Computed values

Crystal, System, Theory, Remark, Rice-Wang change in the work of separation per solute atom (negative if embrittling) (solute on the TiN fracture surface) [eV], Change in the work of separation per area (solute on the TiN fracture surface) [J/m²]
Cu_Mo substitutional defect at the coincidence-site interface of tetragonal-phase MoSi2(110) and Ti-terminated TiN(111), "areal solute density 1/0.71 nm⁻², commensurate 4:9 surface cells, θ = 0.1°, ε(TiN) = 0.9%, 0.6%", DFT (r2SCAN), "this method missed its lab check; an idealized interface, with no sites tried inside the TiN; the conductor would break within itself first", 0.75, 0.17